LAK with a full core hole on r2SCAN geometries gives an O atom (of a hydroxyl; neighbours In at 2.12 Å (which has 6 O), In at 2.12 Å (6 O); H at 0.966 Å; 0.97 Å from the defect) at interstitial H (charge +1; as a hydroxyl; nearest metals In at 2.5 Å, In at 2.5 Å, Ga at 2.5 Å, Ga at 2.5 Å and In at 2.9 Å) in amorphous indium gallium zinc oxide with an atomic ratio of In:Ga:Zn = 2:1:1 (broadening width 1 eV, energies corrected to reproduce the experimental peak in ZnO) (remark: such values missed their lab check; a learned potential made the glass) an onset energy of the oxygen K-edge NEXAFS spectrum at the 0.25 Mb level of 533.74 eV, a center of mass of the O K-edge XAS spectrum between 528 and 548 eV of 539.31 eV, a position of the 1st of 3 absorption peaks at the O K edge of 535.6 eV, an energy position of oxygen K-edge XANES peak 2 of 3 of 539.7 eV and a hν at O K-edge XAS peak 3 of 3 of 541.3 eV.
LAK with a full core hole on r2SCAN geometries predicts that an O atom (neighbours Zn at 1.99 Å (which has 4 O), In at 2.06 Å (5 O), In at 2.14 Å (6 O)) in amorphous In-Ga-Zn oxide (In:Ga:Zn = 2:1:2) (defect-free, quenched sample 4, 1 eV broadening, energy scale calibrated to ZnO's measured peak) (remark: such values missed their lab check; a learned potential made the glass) has an onset energy of the oxygen K-edge NEXAFS spectrum at the 0.25 Mb level of 531.00 eV, a center of mass of the O K-edge XAS spectrum between 528 and 548 eV of 538.16 eV, a position of the 1st of 4 absorption peaks at the O K edge of 532.3 eV, an energy position of oxygen K-edge XANES peak 2 of 4 of 534.7 eV, a hν at O K-edge XAS peak 3 of 4 of 538.7 eV and an E_peak (O K-edge XAS, peak 4 of 4) of 542.7 eV.
r2SCAN with half a core hole predicts that an O atom (neighbours Ga at 1.86 Å (which has 4 O), In at 2.24 Å (5 O), In at 2.26 Å (7 O), In at 2.32 Å (5 O)) in amorphous indium gallium zinc oxide with an atomic ratio of In:Ga:Zn = 3:2:1 (defect-free, melt-quenched sample 6, broadened by 1 eV, energy scale aligned to the experimental peak of ZnO) (remark: such values missed their lab check; a learned potential made the glass) has an onset energy of the oxygen K-edge NEXAFS spectrum at the 0.25 Mb level of 531.59 eV, a center of mass of the O K-edge XAS spectrum between 528 and 548 eV of 538.78 eV, a position of the 1st of 3 absorption peaks at the O K edge of 533.8 eV, an energy position of oxygen K-edge XANES peak 2 of 3 of 537.1 eV and a hν at O K-edge XAS peak 3 of 3 of 539.8 eV.
r2SCAN with a full core hole predicts that an O atom (neighbours Zn at 2.00 Å (which has 4 O), Zn at 2.11 Å (4 O), In at 2.15 Å (6 O), In at 2.21 Å (5 O)) in a-InZnO (In:Zn = 1:5) (defect-free, melt-quenched sample 5, broadened by 1 eV, energy scale aligned to the experimental peak of ZnO) (remark: such values missed their lab check; a learned potential made the glass) has an onset energy of the oxygen K-edge NEXAFS spectrum at the 0.25 Mb level of 531.45 eV, a center of mass of the O K-edge XAS spectrum between 528 and 548 eV of 538.16 eV, a position of the 1st of 3 absorption peaks at the O K edge of 533.5 eV, an energy position of oxygen K-edge XANES peak 2 of 3 of 535.5 eV and a hν at O K-edge XAS peak 3 of 3 of 538.0 eV.
r2SCAN with half a core hole gives an O atom (neighbours Zn at 2.01 Å (which has 4 O), Zn at 2.03 Å (4 O), In at 2.21 Å (6 O), In at 2.23 Å (5 O)) in a-InZnO (In:Zn = 1:2) (defect-free, melt-quenched sample 2, broadened by 1 eV, energy scale aligned to the experimental peak of ZnO) (remark: such values missed their lab check; a learned potential made the glass) an onset energy of the oxygen K-edge NEXAFS spectrum at the 0.25 Mb level of 531.15 eV, a center of mass of the O K-edge XAS spectrum between 528 and 548 eV of 538.59 eV, a position of the 1st of 4 absorption peaks at the O K edge of 533.1 eV, an energy position of oxygen K-edge XANES peak 2 of 4 of 537.9 eV, a hν at O K-edge XAS peak 3 of 4 of 543.7 eV and an E_peak (O K-edge XAS, peak 4 of 4) of 547.2 eV.
r2SCAN with half a core hole predicts that an O atom (neighbours Zn at 1.98 Å (which has 4 O), Zn at 2.04 Å (4 O), In at 2.18 Å (5 O), In at 2.26 Å (5 O); 2.41 Å from the defect) at an O vacancy (charge +2; the missing O was bonded to 2 In and 1 Zn; nearest metals Zn at 2.2 Å, In at 2.6 Å, In at 2.6 Å, Zn at 2.9 Å and In at 3.1 Å) in amorphous indium gallium zinc oxide with an atomic ratio of In:Ga:Zn = 3:1:2 (broadening width 1 eV, energies corrected to reproduce the experimental peak in ZnO) (remark: such values missed their lab check; a learned potential made the glass) has an onset energy of the oxygen K-edge NEXAFS spectrum at the 0.25 Mb level of 531.72 eV, a center of mass of the O K-edge XAS spectrum between 528 and 548 eV of 538.31 eV and a photon energy at the only peak of the oxygen K-edge X-ray absorption spectrum of 535.3 eV.
r2SCAN with half a core hole gives an O atom (neighbours Ga at 1.82 Å (which has 4 O), Ga at 1.91 Å (4 O), Ga at 1.92 Å (4 O); 1.72 Å from the defect) at an O vacancy (charge +2; the missing O was bonded to 2 Ga and 1 Zn; nearest metals Ga at 1.8 Å, Zn at 2.3 Å, Ga at 2.4 Å, Ga at 3.1 Å and Ga at 3.1 Å) in a-GaZnO (Ga:Zn = 2:1) (broadening width 1 eV, energies corrected to reproduce the experimental peak in ZnO) (remark: such values missed their lab check; a learned potential made the glass) an onset energy of the oxygen K-edge NEXAFS spectrum at the 0.25 Mb level of 533.06 eV, a center of mass of the O K-edge XAS spectrum between 528 and 548 eV of 539.15 eV and a photon energy at the only peak of the oxygen K-edge X-ray absorption spectrum of 534.7 eV.
LAK with a full core hole on r2SCAN geometries gives an O atom (neighbours Zn at 1.98 Å (which has 4 O), In at 2.20 Å (6 O), In at 2.26 Å (5 O), Zn at 2.27 Å (5 O)) in a-InZnO (In:Zn = 2:1) (defect-free, melt-quenched sample 4, broadened by 1 eV, energy scale aligned to the experimental peak of ZnO) (remark: such values missed their lab check; a learned potential made the glass) an onset energy of the oxygen K-edge NEXAFS spectrum at the 0.25 Mb level of 531.51 eV, a center of mass of the O K-edge XAS spectrum between 528 and 548 eV of 537.76 eV, a position of the 1st of 3 absorption peaks at the O K edge of 534.3 eV, an energy position of oxygen K-edge XANES peak 2 of 3 of 537.5 eV and a hν at O K-edge XAS peak 3 of 3 of 545.0 eV.
r2SCAN with a full core hole predicts that an O atom (neighbours Zn at 1.96 Å (which has 4 O), Zn at 2.01 Å (4 O), Zn at 2.12 Å (5 O), In at 2.13 Å (5 O)) in amorphous In-Zn oxide (In:Zn = 1:3) (defect-free, quenched sample 7, 1 eV broadening, energy scale calibrated to ZnO's measured peak) (remark: such values missed their lab check; a learned potential made the glass) has an onset energy of the oxygen K-edge NEXAFS spectrum at the 0.25 Mb level of 531.70 eV, a center of mass of the O K-edge XAS spectrum between 528 and 548 eV of 538.28 eV and a photon energy at the only peak of the oxygen K-edge X-ray absorption spectrum of 535.5 eV.
r2SCAN with half a core hole predicts that an O atom (neighbours Ga at 1.77 Å (which has 3 O), Zn at 1.98 Å (4 O), Zn at 2.04 Å (4 O); 3.35 Å from the defect) at an O vacancy (charge +2; the missing O was bonded to 1 Ga and 2 Zn; nearest metals Zn at 1.7 Å, Ga at 2.6 Å, Zn at 3.1 Å, Zn at 3.2 Å and Ga at 3.3 Å) in a-GaZnO (Ga:Zn = 1:2) (broadening width 1 eV, energies corrected to reproduce the experimental peak in ZnO) (remark: such values missed their lab check; a learned potential made the glass) has an onset energy of the oxygen K-edge NEXAFS spectrum at the 0.25 Mb level of 531.10 eV, a center of mass of the O K-edge XAS spectrum between 528 and 548 eV of 538.36 eV, a position of the 1st of 4 absorption peaks at the O K edge of 533.9 eV, an energy position of oxygen K-edge XANES peak 2 of 4 of 537.3 eV, a hν at O K-edge XAS peak 3 of 4 of 542.2 eV and an E_peak (O K-edge XAS, peak 4 of 4) of 545.1 eV.
LAK with a full core hole on r2SCAN geometries gives an O atom (neighbours Ga at 1.83 Å (which has 4 O), Ga at 1.85 Å (5 O), Zn at 1.97 Å (4 O), Ga at 2.31 Å (4 O); 3.03 Å from the defect) at an O vacancy (charge 0; the missing O was bonded to 1 In and 2 Ga; nearest metals Ga at 1.5 Å, Ga at 1.6 Å, In at 2.3 Å, Zn at 2.9 Å and Zn at 2.9 Å) in amorphous indium gallium zinc oxide with an atomic ratio of In:Ga:Zn = 1:2:1 (broadening width 1 eV, energies corrected to reproduce the experimental peak in ZnO) (remark: such values missed their lab check; a learned potential made the glass) an onset energy of the oxygen K-edge NEXAFS spectrum at the 0.25 Mb level of 533.03 eV, a center of mass of the O K-edge XAS spectrum between 528 and 548 eV of 539.27 eV and a photon energy at the only peak of the oxygen K-edge X-ray absorption spectrum of 536.4 eV.
r2SCAN with half a core hole predicts that an O atom (neighbours Ga at 1.94 Å (which has 5 O), In at 2.05 Å (4 O), In at 2.17 Å (6 O), In at 2.34 Å (6 O)) in amorphous indium gallium zinc oxide with an atomic ratio of In:Ga:Zn = 2:2:1 (defect-free, melt-quenched sample 7, broadened by 1 eV, energy scale aligned to the experimental peak of ZnO) (remark: such values missed their lab check; a learned potential made the glass) has an onset energy of the oxygen K-edge NEXAFS spectrum at the 0.25 Mb level of 531.69 eV, a center of mass of the O K-edge XAS spectrum between 528 and 548 eV of 538.70 eV, a position of the 1st of 2 absorption peaks at the O K edge of 534.1 eV and an energy position of oxygen K-edge XANES peak 2 of 2 of 539.2 eV.
LAK with a full core hole on r2SCAN geometries predicts that an O atom (neighbours Zn at 1.95 Å (which has 3 O), Zn at 1.95 Å (4 O), In at 2.08 Å (5 O); 3.38 Å from the defect) at an O vacancy (charge 0; the missing O was bonded to 1 In, 1 Ga and 2 Zn; nearest metals In at 1.9 Å, Zn at 2.0 Å, Zn at 2.2 Å, Ga at 2.3 Å and Zn at 3.6 Å) in reduced-density amorphous InGaZnO₄ (ρ = 5.53 g cm⁻³) (broadening width 1 eV, energies corrected to reproduce the experimental peak in ZnO) (remark: such values missed their lab check; a learned potential made the glass) has an onset energy of the oxygen K-edge NEXAFS spectrum at the 0.25 Mb level of 530.85 eV, a center of mass of the O K-edge XAS spectrum between 528 and 548 eV of 538.08 eV, a position of the 1st of 3 absorption peaks at the O K edge of 533.3 eV, an energy position of oxygen K-edge XANES peak 2 of 3 of 537.4 eV and a hν at O K-edge XAS peak 3 of 3 of 545.9 eV.
r2SCAN with half a core hole predicts that an O atom (neighbours Ga at 1.80 Å (which has 4 O), Ga at 1.87 Å (4 O), Ga at 2.13 Å (6 O)) in a-Ga₂O₃ (defect-free, melt-quenched sample 8, broadened by 1 eV, energy scale aligned to the experimental peak of ZnO) (remark: such values missed their lab check; a learned potential made the glass) has an onset energy of the oxygen K-edge NEXAFS spectrum at the 0.25 Mb level of 532.08 eV, a center of mass of the O K-edge XAS spectrum between 528 and 548 eV of 539.23 eV, a position of the 1st of 2 absorption peaks at the O K edge of 535.1 eV and an energy position of oxygen K-edge XANES peak 2 of 2 of 539.0 eV.
r2SCAN with a full core hole predicts that an O atom (neighbours Ga at 1.85 Å (which has 5 O), Ga at 1.89 Å (5 O), In at 2.28 Å (5 O)) in a-InGaO (In:Ga = 1:2) (defect-free, melt-quenched sample 3, broadened by 1 eV, energy scale aligned to the experimental peak of ZnO) (remark: such values missed their lab check; a learned potential made the glass) has an onset energy of the oxygen K-edge NEXAFS spectrum at the 0.25 Mb level of 532.37 eV, a center of mass of the O K-edge XAS spectrum between 528 and 548 eV of 538.77 eV, a position of the 1st of 4 absorption peaks at the O K edge of 534.1 eV, an energy position of oxygen K-edge XANES peak 2 of 4 of 536.1 eV, a hν at O K-edge XAS peak 3 of 4 of 538.4 eV and an E_peak (O K-edge XAS, peak 4 of 4) of 544.7 eV.
LAK with a full core hole on r2SCAN geometries gives an O atom (neighbours Ga at 1.79 Å (which has 4 O), Zn at 1.94 Å (5 O), Ga at 1.97 Å (6 O)) in a-GaZnO (Ga:Zn = 5:1) (defect-free, melt-quenched sample 3, broadened by 1 eV, energy scale aligned to the experimental peak of ZnO) (remark: such values missed their lab check; a learned potential made the glass) an onset energy of the oxygen K-edge NEXAFS spectrum at the 0.25 Mb level of 531.87 eV, a center of mass of the O K-edge XAS spectrum between 528 and 548 eV of 538.87 eV, a position of the 1st of 5 absorption peaks at the O K edge of 535.2 eV, an energy position of oxygen K-edge XANES peak 2 of 5 of 537.5 eV, a hν at O K-edge XAS peak 3 of 5 of 540.1 eV and an E_peak (O K-edge XAS, peak 4 of 5) of 542.1 eV.